Calculated properties

the reaction Ir(acac)3* → Ir(CH3C(O)CC(CH3)O)(acac)2* + H* on Ir(111) precovered with 3.7 CH3 per nm², 1.61 nm² cell, acac: acetylacetonate by r2SCAN+rVV10//rev-vdW-DF2 (remark: the same calculation in rev-vdW-DF2 missed its lab check on clean surfaces' barriers) => activation energy (E_a) relative to the adsorbed reactant state 0.42 eV, change in apparent activation energy relative to the clean surface, both measured from the gas phase 0.62 eV
amorphous In-Ga-Zn oxide (In:Ga:Zn = 1:4:1), O atom (bonded to 1 In and 2 Ga; 3.42 Å from the defect) at interstitial H (charge +1; as a hydroxyl; nearest metals Ga at 2.3 Å, Ga at 2.4 Å, Ga at 2.7 Å, Ga at 3.0 Å and Ga at 3.0 Å) by LAK on r2SCAN geometries (remark: such values missed their lab check; a learned potential made the glass) => ¹⁷O quadrupolar coupling constant C_Q 5.22 MHz